First-principles data

| Compound | Space group | Case | Theory | Remark | Result | measured |
|---|---|---|---|---|---|---|
| CoSn₂ | I4/mcm, no. 140 | - | GAM | - | density of states within about 0.2 eV of the Fermi level 0.516 states/eV per atom | - |
| Mn₂Si₂Y | I4/mmm, no. 139 | - | PBEsol | - | density of states within about 0.2 eV of the Fermi level 0.533 states/eV per atom; spin polarisation near the Fermi level -7.78 %; largest spin moment on one atom 1.761 μB | ordered moment = 2.4 μB (for Mn) |
| V5Al | Cmmm | (100) surface, 4.3 Å film | LDA | - | density of states within about 0.2 eV of the Fermi level 1.274 states/eV per atom | - |
| Ag4Sn | I4/m | - | HSE06 | - | density of states within about 0.2 eV of the Fermi level 0.217 states/eV per atom | - |
| Ti3Cu2Al4 | C2/m | (010) surface, 6.4 Å film | AM05 | - | density of states within about 0.2 eV of the Fermi level 0.914 states/eV per atom | - |
| Co₈W | I4/mmm, no. 139 | (001) surface, 7.0 Å thick | PBEsol | - | density of states within about 0.2 eV of the Fermi level 1.291 states/eV per atom; spin polarisation near the Fermi level -60.02 %; largest spin moment on one atom 1.616 μB | - |
| AuBiSn₂ | R3m, no. 160 | (11-20) surface, 8.5 Å thick | WC | doubtful | density of states within about 0.2 eV of the Fermi level 0.606 states/eV per atom | - |
| Mg₃PdPt | Cmcm, no. 63 | (110) surface, 8.8 Å thick | rev-vdW-DF2 | - | density of states within about 0.2 eV of the Fermi level 0.334 states/eV per atom | - |
| AuBiSr | P-6m2, no. 187 | (11-20) surface, 14.3 Å thick | HSE06 | - | density of states within about 0.2 eV of the Fermi level 0.192 states/eV per atom | - |
| InGa3PSb3 | P1 | - | r2SCAN | - | density of states within about 0.2 eV of the Fermi level 0.021 states/eV per atom | - |
| KAgF3 | Pnma | (001) surface, 12.0 Å film | r2SCAN+SOC | - | density of states within about 0.2 eV of the Fermi level 0.240 states/eV per atom | - |
| Ru3Ir3Co | R3m | (11-20) surface, 6.7 Å film | r2SCAN | doubtful | density of states within about 0.2 eV of the Fermi level 1.073 states/eV per atom; spin polarisation near the Fermi level -9.90 %; largest spin moment on one atom 2.138 μB | - |
| Nb₄W₃ | R-3m, no. 166 | - | r2SCAN | - | density of states within about 0.2 eV of the Fermi level 0.782 states/eV per atom | - |
| PtBiSb | P213 | (001) surface, 9.9 Å film | HSE06 | - | density of states within about 0.2 eV of the Fermi level 0.293 states/eV per atom | - |
| FeMgSc₂ | P4/mmm, no. 123 | (110) surface, 4.4 Å thick | HSE06 | - | density of states within about 0.2 eV of the Fermi level 0.648 states/eV per atom; spin polarisation near the Fermi level -16.34 %; largest spin moment on one atom 2.838 μB | - |
| Al₃Ge₂Mg₃Zn | P-62m, no. 189 | (10-10) surface, 17.5 Å thick | PBEsol | - | density of states within about 0.2 eV of the Fermi level 0.306 states/eV per atom | - |
| ZrCd | P4/nmm | (110) surface, 8.7 Å film | LDA | - | density of states within about 0.2 eV of the Fermi level 0.882 states/eV per atom | - |
| IrMn₃ | Pm-3m, no. 221 | (111) surface, 6.2 Å thick | PBEsol+SOC | doubtful | density of states within about 0.2 eV of the Fermi level 1.047 states/eV per atom; largest orbital moment on one atom, in size 0.043 μB | - |
| AuPt₂Ru | R-3m, no. 166 | - | SOGGA | - | density of states within about 0.2 eV of the Fermi level 1.058 states/eV per atom; mean Fermi velocity 4.149 10⁵ m/s | - |
| Al₅CuMn₄ | P4/mmm, no. 123 | - | r2SCAN | - | density of states within about 0.2 eV of the Fermi level 0.445 states/eV per atom; spin polarisation near the Fermi level -29.03 %; shear modulus (Hill average) 80.71 GPa; Young's modulus (Hill average) 195.3 GPa; elastic constant C11 257.4 GPa; elastic constant C12 25.69 GPa | - |
| NNiSiY | P4/nmm, no. 129 | - | mBEEF | - | density of states within about 0.2 eV of the Fermi level 0.362 states/eV per atom | - |
| PrMnGe | P4/nmm | - | PBEsol | - | density of states within about 0.2 eV of the Fermi level 2.359 states/eV per atom; spin polarisation near the Fermi level 63.60 %; largest spin moment on one atom 2.014 μB | - |
| Pd2Ni6N | - | (111) film, about 8 Å thick (on the ordered crystal's own axes), with Co for the outermost Ni | HSE06 | - | density of states within about 0.2 eV of the Fermi level 0.208 states/eV per atom; spin polarisation near the Fermi level -20.51 %; largest spin moment on one atom 2.155 μB | - |
| AuFePt₂ | P4/mmm, no. 123 | (110) surface, 7.8 Å thick | v2-sregTM | - | density of states within about 0.2 eV of the Fermi level 0.737 states/eV per atom; spin polarisation near the Fermi level -35.21 %; largest spin moment on one atom 3.193 μB | - |